First-principles data

When orthorhombic perovskite CaHfO$_{3}$ is calculated with DFT-PBE, the orientationally averaged effective hole mass (harmonic average) is 0.879 m0. We ran WC on HfSnTi$_{2}$O$_{8}$ [No. 3] (remark: doubtful) and found that its orientationally averaged effective hole mass (harmonic average) is 2.627 m0. We ran LDA+U on orthorhombic CdSO4 [Cmcm] and found that its orientationally averaged effective hole mass (harmonic average) is 1.488 m0. We ran GFN1-xTB (tight binding) on 24R-SiC [R3m] (+1% biaxial strain in the (0001) plane, other dimensions held) and found that its orientationally averaged effective hole mass (harmonic average) is 0.915 m0. When SiC (6H, P63mc) is measured, the hole mass is 1 m_e (p-type, Hall measurements). We ran DFT-PBEsol on CdHfSi$_{2}$O$_{7}$ [No. 5] (-0.8% biaxial strain in the (100) plane) and found that its orientationally averaged effective hole mass (harmonic average) is 1.957 m0, its energy relative to the unstrained structure is 1.157 meV/atom and its mean in-plane stress (negative in compression) is -1.681 GPa. We ran DFT-PBE on Al4PAsSb2 [Pm] and found that its orientationally averaged effective hole mass (harmonic average) is 0.330 m0. We ran DFT-PBE on ordered Mg$_{0.375}$Zn$_{0.625}$O [No. 6] (+1% uniaxial strain along [001]) and found that its orientationally averaged effective hole mass (harmonic average) is 0.792 m0. We ran PBE+D3 on ordered Ga$_{1.5}$Al$_{0.5}$O$_{3}$ [No. 8] (-3.6% uniaxial strain along [010]) (remark: doubtful) and found that its orientationally averaged effective hole mass (harmonic average) is 3.717 m0. When GaHfN2F [P-6m2] is calculated with r²SCAN+rVV10, the orientationally averaged effective hole mass (harmonic average) is 0.326 m0. We ran TPSS on paraelectric hexagonal YGaO$_{3}$ and found that its orientationally averaged effective hole mass (harmonic average) is 1.167 m0. We ran DFT (LDA) on InCu$_{7}$O$_{4}$ [No. 12] and found that its orientationally averaged effective hole mass (harmonic average) is 1.462 m0. We ran DFT-PBE on Ag$_{2}$TaSbO$_{6}$ [No. 148] and found that its orientationally averaged effective hole mass (harmonic average) is 1.936 m0. We ran PBE+D3(BJ) on Ga$_{3}$PAs$_{2}$ [No. 8] and found that its orientationally averaged effective hole mass (harmonic average) is 0.136 m0. When GaVO$_{4}$ [No. 65] is calculated with DFT-r2SCAN, the orientationally averaged effective hole mass (harmonic average) is 1.778 m0. We ran DFT-PBEsol on PbCdSe$_{2}$ [No. 166] (+3% biaxial strain in the (0001) plane, other dimensions held) (remark: doubtful: the gap is so narrow that the bands may be inverted) and found that its orientationally averaged effective hole mass (harmonic average) is 0.281 m0. When KMgSb [No. 129] (-1.5% biaxial strain in the (001) plane) is calculated with PW91 (remark: doubtful), the orientationally averaged effective hole mass (harmonic average) is 0.504 m0. We ran PW91 on InAl$_{2}$P$_{2}$As [No. 156] and found that its orientationally averaged effective hole mass (harmonic average) is 0.245 m0. When GaAlSb2 [Pmn21] is calculated with DFT-r2SCAN, the orientationally averaged effective hole mass (harmonic average) is 0.133 m0. When tetragonal ZrOS [No. 129] (-0.75% biaxial strain in the (001) plane) is calculated with DFT-PBE, the orientationally averaged effective hole mass (harmonic average) is 0.487 m0, the energy relative to the unstrained structure is 1.592 meV/atom and the mean in-plane stress (negative in compression) is -2.364 GPa. We ran DFT-r2SCAN on ilmenite-type MgSnO$_{3}$ [No. 148] and found that its orientationally averaged effective hole mass (harmonic average) is 1.849 m0. When NaAgH$_{2}$O$_{2}$ [No. 28] (+1.2% biaxial strain in the (010) plane) is calculated with DFT-PBEsol (remark: doubtful), the orientationally averaged effective hole mass (harmonic average) is 2.444 m0. We ran DFT (LDA) on Zn$_{2}$SnGeN$_{4}$ [No. 7] (+0.75% uniaxial strain along [001]) (remark: doubtful: the differences between the cells may be largely numerical noise or rounding) and found that its orientationally averaged effective hole mass (harmonic average) is 0.299 m0. When LuAgNb4O12 [P-1] is calculated with vdW-DF-C09 (remark: doubtful), the orientationally averaged effective hole mass (harmonic average) is 5.774 m0. When CeOSe [No. 216] is calculated with PBE+D3(BJ), the orientationally averaged effective hole mass (harmonic average) is 1.212 m0. We ran DFT-r2SCAN on a sheet of ordered MoS$_{1.5}$Se$_{0.5}$ (+0.75% uniaxial strain along a shortest lattice vector) and found that its orientationally averaged effective hole mass (harmonic average) is 2.624 m0, its energy relative to the unstrained structure is 0.581 meV/atom and its σ$_{2D}$ (uniaxial, tensile positive) is 0.923 N/m. We ran DFT (LDA) on ilmenite-type CdSnO$_{3}$ and found that its orientationally averaged effective hole mass (harmonic average) is 2.447 m0. When Ca2SbH [P-6m2] (at 6 GPa) is calculated with DFT-PBEsol, the orientationally averaged effective hole mass (harmonic average) is 0.924 m0. When a sheet of CdF$_{2}$ (+3% biaxial strain in its plane) is calculated with WC, the orientationally averaged effective hole mass (harmonic average) is 2.882 m0. When ScAlNb$_{2}$O$_{8}$ [No. 8] (on the lattice of LuAlNb2O8) is calculated with DFT-r2SCAN (remark: doubtful), the orientationally averaged effective hole mass (harmonic average) is 5.097 m0. When Ag$_{2}$SnCl$_{6}$ [No. 128] is calculated with DFT (LDA), the orientationally averaged effective hole mass (harmonic average) is 2.391 m0. When Sr$_{2}$CaMoO$_{6}$ [No. 225] (at 1.5 GPa) is calculated with DFT-PBEsol (remark: doubtful), the orientationally averaged effective hole mass (harmonic average) is 1.576 m0. When InGaAlN$_{3}$ [No. 36] (+1.5% biaxial strain in the (010) plane) is calculated with DFT-PBEsol, the orientationally averaged effective hole mass (harmonic average) is 0.483 m0, the energy relative to the unstrained structure is 5.277 meV/atom and the mean in-plane stress (negative in compression) is 4.656 GPa.